First-principles data

PBE gives CaNiBeN [P4/nmm] a theoretical density of 3.87 g/cm3, a decomposition energy (negative if stable) of 216 meV atom⁻¹, a cohesive energy of 4.45 eV atom⁻¹ and a DOS(EF) of 0.59 per eV per atom.
PBE predicts that ordered Ba0.5Sr0.5Mg2 [P63mc] has a theoretical density of 2.73 g/cm3, a decomposition energy (negative if stable) of 2 meV atom⁻¹, a cohesive energy of 1.68 eV atom⁻¹ and a DOS(EF) of 0.83 per eV per atom.
PBE gives W2AlB4 [Immm] a theoretical density of 10.83 g/cm3, a decomposition energy (negative if stable) of 123 meV atom⁻¹, a cohesive energy of 6.63 eV atom⁻¹ and a DOS(EF) of 0.21 per eV per atom.
vdW-DF-cx gives NaYI4 [P2/m] a theoretical density of 4.39 g/cm3 and a decomposition energy (negative if stable) of 15 meV atom⁻¹.